Calculated properties

Compound; Symmetry; Case; Method; Result
monoclinic Ni₂Pt₂GeSi₃; #6; superlattice, 2/2 stacking; DFT (PBEsol); "avg. distance from Ni to its 10 NNs 2.533 Å; avg. distance from Pt to its 10 NNs 2.649 Å"
monoclinic Pt₂NiPdSi₄; #6; superlattice, 1/1 stacking; DFT (PBE); "avg. distance from Ni to its 10 NNs 2.595 Å; avg. distance from Pd to its 10 NNs 2.643 Å"